DFT results

The H–vacancy complex (H$_{\mathrm{i}}$–V$_{\mathrm{O}}$) in cuprite copper(I) oxide was studied in HSE, where its metastable transition level above valence band (0/-1) equals 1.31 eV and its metastable transition level below conduction band (0/-1) equals 0.72 eV.
Within HSE, the Ga–C complex (Ga$_{\mathrm{Al}}$–C$_{\mathrm{Al}}$) in corundum (aluminum oxide) is found to have a metastable transition level above valence band (+1/0) of 4.78 eV, a metastable transition level below conduction band (+1/0) of 3.33 eV, a metastable transition level above valence band (-2/-3) of 5.83 eV and a metastable transition level below conduction band (-2/-3) of 2.27 eV.
The Sr–La complex (Sr$_{\mathrm{Hf}}$–La$_{\mathrm{Hf}}$) in monoclinic hafnia was studied in HSE (remark: the host may rearrange around La_Hf–Sr_Hf(-1)), where its metastable transition level above valence band (-1/-2) equals 1.88 eV and its metastable transition level below conduction band (-1/-2) equals 3.81 eV.
The H–H complex (H$_{\mathrm{i}}$–H$_{\mathrm{i}}$) in quartz (silicon dioxide) [P3$_{2}$21] was studied in HSE (remark: the host may rearrange around H_i–H_i(-2)), where its metastable transition level above valence band (-1/-2) equals 5.76 eV and its metastable transition level below conduction band (-1/-2) equals 2.02 eV.
The P–C complex (P$_{\mathrm{Si}}$–C$_{\mathrm{Si}}$) in β-silicon nitride was studied in HSE, where its metastable transition level above valence band (-1/-2) equals 4.65 eV, its metastable transition level below conduction band (-1/-2) equals 1.12 eV, its metastable transition level above valence band (-2/-3) equals 4.51 eV and its metastable transition level below conduction band (-2/-3) equals 1.27 eV.
Within r²SCAN, interstitial F next to interstitial F in monoclinic ZrO2 [P21/c] (remark: the host may rearrange around F_i–F_i(0)) is found to have a metastable transition level above valence band (0/-1) of 2.00 eV.
The Sc–Ga complex (Sc$_{\mathrm{Hf}}$–Ga$_{\mathrm{Hf}}$) in monoclinic HfZrO$_{4}$ (HZO) [Pc] (ordered alloy phase) was studied in r²SCAN, where its metastable transition level above valence band (-1/-2) equals 0.49 eV and its metastable transition level above valence band (-2/-3) equals 4.73 eV.
Within HSE, the H–vacancy complex (H$_{\mathrm{i}}$–V$_{\mathrm{Zn}}$) in zinc-blende ZnTe (remark: v_Zn–H_i(-3) is lower with its parts further apart) is found to have a metastable transition level above valence band (-2/-3) of 0.85 eV and a metastable transition level below conduction band (-2/-3) of 1.38 eV.
A N-on-O substitution in hexagonal lanthana [P$\bar{3}$m1] was studied in HSE (remark: the host may rearrange around N_O(+5); N_O(+5) may not be converged), where its metastable transition level above valence band (+6/+5) equals 0.31 eV and its metastable transition level below conduction band (+6/+5) equals 5.00 eV.
Interstitial O in β-gallium(III) oxide was studied in PBE0, where its metastable transition level above valence band (0/-1) equals 3.94 eV and its metastable transition level above valence band (-1/-2) equals 3.43 eV.
C on O's site next to a vacancy of O in bixbyite In2O3 [Ia-3] was studied in PBE0 (remark: C_O–v_O(+6) may not be converged), where its metastable transition level above valence band (+7/+6) equals 1.12 eV.
Within HSE, the P–N complex (P$_{\mathrm{Si}}$–N$_{\mathrm{O}}$) in zircon-type ZrSiO$_{4}$ (remark: the host may rearrange around N_O–P_Si(+3)) is found to have a metastable transition level above valence band (+4/+3) of 0.42 eV and a metastable transition level below conduction band (+4/+3) of 6.03 eV.